Simulation summary

V$_{2}$GaC MAX phase, (11-20) surface, d$_{slab}$ = 7.3 Å | r2SCAN+SOC | density of electronic states g(E) within roughly 0.2 eV on either side of the Fermi level: 0.588 states/eV per atom